## monoclinic InGaZnO₄ (P2/m), point defect S_O, with its cations ordered, on the O site with 1 Ga + 3 In neighbours at a mean 2.15 Å, net spin 1 μB at charge +1 and 0 μB at charge 0, in a metastable form at charge +1
HISS results
remark: one charge is never the lowest (negative U)
offset ΔQ of the potential energy curve minima for charge states +1 and 0: 3.02 amu^½ Å
largest single-atom relaxation between charge states +1 and 0: 0.26 Å